| Formula | System | Theory | Remark | Result |
|---|---|---|---|---|
| interstitial H near the Si2N2O/Si(001) interface | d = 8.4 Å into Si from interface 1, 2-fold Si coordination for q = +1, 1-fold for q = -1 | DFT-HSE06 | one site in one model | net spin moment (charge state +1) 0.00 μB; length of the H atom's shortest bond, to Si (charge state +1) 1.596 Å; intrinsic atomic orbital (IAO) charge of the H atom (charge state +1) -0.12 e |
| a regular As-As bond with added H and OH near the interface of Al2O3 on As-terminated In0.5Ga0.5As(001) | 1.2 Å into the In0.5Ga0.5As from interface 1, the upper As-terminated (001) face of In0.5Ga0.5As against Al2O3 | DFT-HSE06 | one site in one model | net spin moment (charge state 0) 0.00 μB |
| Sc on Hf's site near the interface of monoclinic HfO2(001) on amorphous SiO2 | 1.1 Å into monoclinic HfO2 from interface 2, site bonded to 7 O | DFT-HSE06 | one site in one model | net spin moment (charge state -1) 0.00 μB; length of the Sc atom's shortest bond, to O (charge state -1) 1.919 Å; intrinsic atomic orbital (IAO) charge of the Sc atom (charge state -1) 1.40 e |
| Pt on Si's site near the interface of pseudomorphic Si0.75Ge0.25 on Si(001) | 1.9 Å into Si from interface 1, 4-fold Si-coordinated site | DFT-HSE06 | one site in one model | net spin moment (charge state 0) 0.00 μB; length of the Pt atom's shortest bond, to Si (charge state 0) 2.329 Å; intrinsic atomic orbital (IAO) charge of the Pt atom (charge state 0) 0.28 e |
| Si_2O≡Si• dangling bond with added SH, near the HfSiO4/Si(001) interface | 0.6 Å inside the Si from interface 2, where its bottom (001) surface meets HfSiO4 | DFT-HSE06 | one site in one model | net spin moment (charge state 0) 0.00 μB |
| interstitial N near the interface of amorphous HfO2 on amorphous In3GaZn2O8 | 0.6 Å into the amorphous In3GaZn2O8 from interface 2, bonded to 2 O at charge +3, bonded to 2 Hf + 1 In + 1 O at charge -1 | DFT-HSE06 | one site in one model | net spin moment (charge state +2) 1 μB; length of the N atom's shortest bond, to O (charge state +2) 1.312 Å; intrinsic atomic orbital (IAO) charge of the N atom (charge state +2) 0.01 e; largest Hirshfeld spin of one atom, on N (charge state +2) 0.43 μB |
| carbon interstitial (C_i) in the vicinity of the SiO2–4H-SiC(1-100) interface | 1.0 Å past interface 1 into the amorphous SiO2, for q = +2 bound to 1 C + 1 O, for q = -2 bound to 1 O | DFT-HSE06 | one site in one model; its rebonding leaves an atom further out short of a bond | net spin moment (charge state -1) 1 μB; length of the C atom's shortest bond, to O (charge state -1) 1.182 Å; intrinsic atomic orbital (IAO) charge of the C atom (charge state -1) 0.27 e; largest Hirshfeld spin of one atom, on C (charge state -1) 0.47 μB |
| aluminum vacancy (V_Al) in the vicinity of the Al2O3/Al0.25Ga0.75N(0001) interface | 3.4-Å depth in Al0.25Ga0.75N relative to interface 1, (0001) (Ga-polar) Al0.25Ga0.75N face adjoining Al2O3, bonded to 4 N atoms | DFT-HSE06 | one site in one model; the defect moves or rebonds away from this site | net spin moment (charge state +2) 1 μB; shortest distance across the vacancy, N-N (charge state +2) 1.46 Å; largest Hirshfeld spin of one atom, on N (charge state +2) 0.63 μB |
| interstitial O near the interface of SiO2 on Si(001) (model 2) | 1.5 Å into the Si from interface 1, bonded to 2 Si at charge 0 | DFT-HSE06 | one site in one model | net spin moment (charge state 0) 0.00 μB; length of the O atom's shortest bond, to Si (charge state 0) 1.620 Å; intrinsic atomic orbital (IAO) charge of the O atom (charge state 0) -0.91 e |
| substitutional Se at one S site next to a vacant S site in the same S plane of freestanding single-layer 2H-WS2 | - | DFT-HSE06 | such sites, shapes and spins missed their lab check | net spin moment (charge 0) 0.0 μB; distance from the Se atom to its nearest neighbour, W (charge 0) 2.51 Å; Bader charge of the Se atom (charge 0) -0.54 e; net spin moment (charge -1) 1 μB; distance from the Se atom to its nearest neighbour, W (charge -1) 2.52 Å; Bader charge of the Se atom (charge -1) -0.57 e |
| extra O atom at an interstitial site near the amorphous Al2O3/amorphous InGaZnO4 interface | host a-Al2O3, depth from interface 2: 5.0 Å, bonded neighbors: 1 O at q = +2, 3 Al at q = -2 | DFT-HSE06 | one site in one model; its depth differs with its charge | net spin moment (charge state -2) 0.00 μB; length of the O atom's shortest bond, to Al (charge state -2) 1.734 Å; intrinsic atomic orbital (IAO) charge of the O atom (charge state -2) -0.92 e |
| substitutional As on a threefold-coordinated Ge site with three Ge neighbors near the GeO2/Ge(001) interface | 1.4 Å from interface 2 on the Ge side | DFT-HSE06 | one site in one model | net spin moment (charge state 0) 0.00 μB; length of the As atom's shortest bond, to Ge (charge state 0) 2.494 Å; intrinsic atomic orbital (IAO) charge of the As atom (charge state 0) 0.01 e |